Calculated properties

Within r2SCAN+U, BaSrCo2O6 (P-6m2) is found to have a nearest neighbours (Co–O) of 1.87 Å, a nearest neighbours (Ba–O) of 2.78 Å and a nearest neighbours (Sr–O) of 2.78 Å.
Within r2SCAN, tetragonal CrMnRu4Ga2 (P4/mmm) is found to have a nearest neighbours (Mn–Ru) of 2.58 Å, a nearest neighbours (Ru–Ga) of 2.58 Å and a nearest neighbours (Cr–Ru) of 2.59 Å.
Within r2SCAN, hexagonal Mg2IrSb (P6_3/mmc) is found to have a nearest neighbours (Ir–Sb) of 2.63 Å and a nearest neighbours (Mg–Ir) of 2.77 Å.
Within r2SCAN, cubic RhIrP (F-43m) is found to have a nearest neighbours (Ir–P) of 2.39 Å and a nearest neighbours (Rh–P) of 2.39 Å.
tetragonal Ba4Zn3 (I4/mmm) was studied in r2SCAN+rVV10, where its nearest neighbours (Ba–Zn) equals 3.19 Å.
Within r2SCAN, orthorhombic Ti2CrSi6 (C222) is found to have a nearest neighbours (Si–Si) of 2.47 Å, a nearest neighbours (Cr–Si) of 2.49 Å and a nearest neighbours (Ti–Si) of 2.53 Å.
monoclinic CsGaHP3O10 (P2/c) was studied in r2SCAN, where its nearest neighbours (H–O) equals 1.19 Å, its nearest neighbours (P–O) equals 1.50 Å, its nearest neighbours (Ga–O) equals 1.94 Å and its nearest neighbours (Cs–O) equals 3.10 Å.
tetragonal LaAuAsF (P4/nmm) was studied in r2SCAN, where its nearest neighbours (La–F) equals 2.61 Å and its nearest neighbours (Au–As) equals 2.74 Å.